Computed values

optB88-vdW predicts that rhombohedral Li₂SbAsO₆ (space group R3̄) (R3̄ configuration, 0% heteroatomic pairs) (remark: doubtful: it includes the strain energy of another functional's geometry) has an energy relative to the ordered R3 structure of 23.23 meV atom⁻¹.
MACE-MPA-0 (machine-learned potential) predicts that rhombohedral In₃GaO₆ (space group R32) has an energy relative to the ordered R3 structure of 0.146 meV atom⁻¹.
DFT-PBEsol gives rhombohedral In₃ScO₆ (space group R32) an energy relative to the ordered R3 structure of -0.694 meV atom⁻¹.
MACE-MPA-0 (machine-learned potential) gives Al3GaO6 (space group R32) (R32 order with 46% unlike pairs) an energy relative to the ordered R3 structure of 1.659 meV atom⁻¹.